Computed values

Q: What does PBEsol give for monoclinic PtNiSiGe [#4] (2 + 2 superlattice)?
A: The mean density of states in a window of roughly ±0.4 eV centred on EF is 0.312 states/eV per atom.

Q: What does PET-OMat-S (machine-learned potential) give for monoclinic ZrWSn₂Se₄S₄ [#3] (2 + 2 superlattice)?
A: The V/N is 26.0 Å³ per atom.

Q: What does PW91 give for hexagonal HfZrSO [#187] (2 + 2 superlattice)?
A: The mean density of states in a window of roughly ±0.4 eV centred on EF is 0.146 states/eV per atom.

Q: What does LDA give for monoclinic ordered GaSb₀.₇₅As₀.₂₅ [#8]?
A: The enthalpy of formation is -0.16 eV per atom.

Task: estimate the PBE result for SnPtS2SeTe [Pm] (1 + 1 superlattice) (remark: doubtful: it includes the strain energy of another functional's geometry).
Answer: enthalpy of formation -0.30 eV per atom

Task: estimate the AM05 result for AgNbO3 [R-3c].
Answer: calculated band gap 1.17 eV
When AgNbO3 (phase not stated) is measured, the band gap is 2.8 eV (approximate).

Task: estimate the PET-MAD-S 1.6 (machine-learned potential) result for Cu2ZnSnSe2S2 [C2] (1 + 1 superlattice).
Answer: arithmetic mean of the Voigt and Reuss shear moduli 27.23 GPa, Young's modulus (Voigt–Reuss–Hill average) 71.75 GPa and maximum phonon frequency at Γ (simulation cell) 298.3 cm^-1

Q: What does PBE give for trigonal Cs₂PdC₂ [#164] (remark: doubtful)?
A: The CBM effective mass is 0.55 mₑ.